Simulation summary

BaCu2GeSe4 (I222), +1.5% biaxial strain parallel to (001), zero out-of-plane strain by rev-vdW-DF2 -> strain energy per atom 3.000 meV per atom, mean in-plane stress σ_∥ (positive = tensile) 1.172 GPa
3C-SiC (F-43m), +1% biaxial strain in the (111) plane, other dimensions held by MACE-MPA-0 (machine-learned potential) -> strain energy per atom 3.810 meV per atom, mean in-plane stress σ_∥ (positive = tensile) 5.683 GPa
ordered In0.5Al0.5Sb (P-4m2), +2% biaxial strain parallel to (001), zero out-of-plane strain by r2SCAN meta-GGA -> strain energy per atom 8.611 meV per atom, mean in-plane stress σ_∥ (positive = tensile) 2.045 GPa
ordered W0.25Mo0.75S2 (P-6m2), shear strain of +1.12% between the [1-100] and [0001] directions by r²SCAN+D3(BJ) -> strain energy per atom 0.117 meV per atom, shear stress σ_s 0.186 GPa
hexagonal hafnium diboride, +2% [1-100] uniaxial strain, lateral dimensions fixed by PET-OMAD-S (machine-learned potential) -> strain energy per atom 6.315 meV per atom, axial stress under uniaxial loading (tensile positive) 10.43 GPa
Al4P2AsSb (R3m), -1.5% biaxial strain in the (0001) plane by PET-OMAD-S (machine-learned potential) -> strain energy per atom 4.640 meV per atom, mean in-plane stress σ_∥ (positive = tensile) -2.169 GPa
SbTe5 (P2/m), +3% equibiaxial strain in (001) by PET-OMAD-S (machine-learned potential) -> strain energy per atom 2.992 meV per atom, mean in-plane stress σ_∥ (positive = tensile) 0.449 GPa
CsLiCu2Br4 (I222), uniaxial strain ε = -1% along [100] by r2SCAN meta-GGA -> strain energy per atom 0.150 meV per atom, axial stress under uniaxial loading (tensile positive) -0.146 GPa
gallium(III) arsenide (GaAs), +1% equibiaxial strain in (110) by SevenNet-0+D3(BJ) (machine-learned potential) -> strain energy per atom 1.542 meV per atom, mean in-plane stress σ_∥ (positive = tensile) 1.074 GPa
GeS2 (I-42d), -1.2% biaxial strain in the (110) plane by r2SCAN meta-GGA -> strain energy per atom 1.044 meV per atom, mean in-plane stress σ_∥ (positive = tensile) -0.580 GPa
fluorite-type CoSi2 (Fm-3m), +1% biaxial strain in the (110) plane by CHGNet 0.3.0 (machine-learned potential) -> strain energy per atom 0.971 meV per atom, mean in-plane stress σ_∥ (positive = tensile) 1.238 GPa
platinum(IV) sulfide (PtS2) (P6_3mc), +1.6% equibiaxial strain in (0001) by r²SCAN+D3(BJ) -> strain energy per atom 6.801 meV per atom, mean in-plane stress σ_∥ (positive = tensile) 3.543 GPa